First-principles data

According to PBEsol on r2SCAN+rVV10 geometries, a freestanding HfO2 membrane with (-111) faces and 6 cation layers, derived from the monoclinic P21/c polymorph (2×1 cell, bare, doped with 1 Si for Hf per 87 Å² cell, dopants in the outermost cation layer) (remark: not checked against measurements) has an E_sol (α-cristobalite in, m-HfO2 out) of 0.979 eV per Si and a change in the vacuum level difference across the slab relative to the undoped slab (surface closer to the dopants minus surface farther away) of 0.42 eV.